Simulation summary

PBEsol predicts that the band of the antisymmetric C-H stretch of CH3 bonded to Si (6 modes per cell) at the reacting site before the step O-SiMe3* + AlMe2(OiPr) → O-AlMe(OiPr)* + SiMe4 (earlier: SiMe3(NMe2) binds at O-H and loses NMe2 as HNMe2) on α-cristobalite SiO2(101) with 4.9 single silanols per nm² (1.6 nm² cell) (remark: such values missed their lab check in r2SCAN+rVV10) has an intensity-weighted mean harmonic frequency of 3036 cm⁻¹.
r2SCAN+rVV10 gives an N atom (in C16H40N4Ta; bonded to H, 2 C and Ta; donating an H bond to O) of reacted Ta(NtBu)(NEt2)3 (turned into C16H40N4Ta (with H from the slab, on O)) on hydroxylated monoclinic HfO2(-111), with 2.3 terminal OH and 2.3 bridging OH per nm² (coverage 0.57 per nm²) (remark: other products may be lower) a N–H bond length of 1.05 Å, a shortest N–C bond of 1.48 Å, a N-C bond length (max) of 1.49 Å, a N–Ta bond length of 2.26 Å, a H···O hydrogen-bond length (as donor) of 1.68 Å and a height relative to the topmost heavy atom of the surface before adsorption of 1.9 Å.